CdI2-type iron dibromide, isolated sheet, 3 layers thick; DFT-LDA; density of states within about 0.2 eV of the Fermi energy 1.021 states/eV per atom; spin polarization P close to the Fermi level -100 %; maximum local spin moment 3.442 Bohr magnetons
Li₃Cu₂O₄ (C2/m), nickel on the copper site, 16.7% Ni-doped; GGA-PBE; unit cell dimension a 10.23 Å; lattice constant b 2.764 Å; unit cell dimension c 7.271 Å; average distance from the impurity site to the 4 nearest atoms 1.874 Å; relative change in volume per atom -2.470 %
VTaC₂ (P-6); PET-OMat-S (machine-learned potential); volume 11.0 Å3/atom
PdNiGeSi (Pmn2₁), (100) face, d_slab = 5.2 Å; GGA-PBE; surface formation energy 1.23 J m-2